DFT results

Pca21-phase ZrO2 with tin on 6.25% of its cation sites and charge-uncompensated vacancies on 1.56% of its O sites, zero stress, one Zr30Sn2O63 SQS supercell, coherent switching, oxygen moving across the cation planes, Pbcm pathway | DFT (LDA) (remark: the same calculation in r2SCAN+rVV10 missed its lab check; real films switch at far lower fields) | intrinsic coercive field from the path's steepest slope (forward) 13.1 MV/cm | intrinsic coercive field from the path's steepest slope (backward) 13.0 MV/cm
Mg-substituted polar orthorhombic ZrO2 with Mg on 3.12% of cation sites and 1.56% of the O sites vacant to compensate it, biaxially strained (-1%) (111) film, single Zr31MgO63 SQS, coherent polarization reversal by exchange of the polar and nonpolar spacer layers | DFT-r2SCAN (remark: the same calculation in r2SCAN+rVV10 missed its lab check; real films switch at far lower fields) | intrinsic coercive field from the path's steepest slope (forward) 8.4 MV/cm | intrinsic coercive field from the path's steepest slope (backward) 5.5 MV/cm
wurtzite AlN with Mg on 16.7% of the cation sites and Si on 16.7% of the cation sites, stress-free, one quasi-random Al32Mg8Si8N48 cell, uniform polarization reversal through the layered hexagonal structure | DFT-r2SCAN (remark: the same calculation in r2SCAN+rVV10 missed its lab check; real films switch at far lower fields) | intrinsic coercive field from the path's steepest slope (forward) 34.7 MV/cm | intrinsic coercive field from the path's steepest slope (backward) 33.9 MV/cm
polar orthorhombic (Pca21) Hf0.5Zr0.5O2 with Ti on 6.25% of the cation sites, (111) film at -2% biaxial strain, one quasi-random Hf15Zr15Ti2O64 cell, uniform polarization reversal with oxygen crossing the cation planes, through Pbcm | DFT-r2SCAN (remark: the same calculation in r2SCAN+rVV10 missed its lab check; real films switch at far lower fields) | intrinsic coercive field from the path's steepest slope (forward) 15.1 MV/cm | intrinsic coercive field from the path's steepest slope (backward) 14.7 MV/cm
Ca-substituted polar orthorhombic HfO2 with Ca on 6.25% of cation sites and 3.12% of the O sites vacant to compensate it, all stresses relaxed to zero, one SQS model Hf30Ca2O62, homogeneous (not domain-wall) switching with polar and spacer layers swapped | DFT-PBEsol (remark: the same calculation in r2SCAN+rVV10 missed its lab check; real films switch at far lower fields) | intrinsic coercive field from the path's steepest slope (forward) 10.5 MV/cm | intrinsic coercive field from the path's steepest slope (backward) 5.1 MV/cm
Pca2₁ ZrO2 with an uncompensated oxygen-vacancy concentration of 4.69% of the O sublattice, Pbcm-mediated uniform switching, O displaced through the metal planes, Zr32O61 supercell, no external stress | DFT-PBEsol (remark: the same calculation in r2SCAN+rVV10 missed its lab check; real films switch at far lower fields) | intrinsic coercive field from the path's steepest slope (forward) 11.9 MV/cm | intrinsic coercive field from the path's steepest slope (backward) 11.7 MV/cm
La/W co-substituted Pca2₁ HfO2 (La on 6.25% of cation sites, W on 3.12% of cation sites), all stresses relaxed to zero, one SQS model Hf29La2WO64, homogeneous (not domain-wall) switching with polar and spacer layers swapped | r²SCAN+rVV10 (remark: this method missed its lab check; another path to the same state is lower; real films switch at far lower fields) | intrinsic coercive field from the path's steepest slope (forward) 11.7 MV/cm | intrinsic coercive field from the path's steepest slope (backward) 12.6 MV/cm
Cr-substituted polar orthorhombic ZrO2 with Cr on 6.25% of cation sites and 1.56% of the O sites vacant to compensate it, zero stress, one Zr30Cr2O63 SQS supercell, coherent switching, oxygen moving across the cation planes, Pbcm pathway | DFT-PBEsol (remark: the same calculation in r2SCAN+rVV10 missed its lab check; real films switch at far lower fields) | intrinsic coercive field from the path's steepest slope (forward) 17.5 MV/cm | intrinsic coercive field from the path's steepest slope (backward) 17.1 MV/cm